compound; case; functional; remark; ΔE_seg,FS from substitutional bulk Mo, minimum-energy site on either fracture surface, negative if bound [eV]
Mo (bcc) sigma-5 (310)[001] symmetric tilt boundary containing Fe; 1 solute atom per 0.78 nm²; r²SCAN; not checked against measurements; -0.89